When the (111) surface of NbV3O in P4/mmm is calculated with DFT (PBEsol), the specific surface energy is 2.82 J/m2. When ReSeS in C2/c is calculated with vdW-DF-cx, the energy of exfoliation is 20.2 meV/Å². We ran PBE0 on Lu3Al5O12 in Ia-3d and found that its magnetic moment per atom is 0.00 μ_B/atom. When AgInSe2 in R3m (element: Ag) is calculated with r2SCAN+rVV10, the minimum phonon wavenumber over q = 0 optical modes and cell-doubling modes (r²SCAN with a dispersion correction) is 11 cm⁻¹. When CaTaB4 in P6/mmm is calculated with r2SCAN meta-GGA, the magnetic moment per atom is 0.00 μ_B/atom. When Na2Si3B12 in P4_2/mmc is calculated with r2SCAN+rVV10, the atomic volume is 9.7 Å³/atom. We ran r2SCAN meta-GGA on MgFeGe in P4/nmm and found that its formation enthalpy is -0.17 eV per atom. When NdZn2Ga2 in I4/mmm is calculated with r2SCAN meta-GGA, the formation enthalpy is -0.57 eV per atom.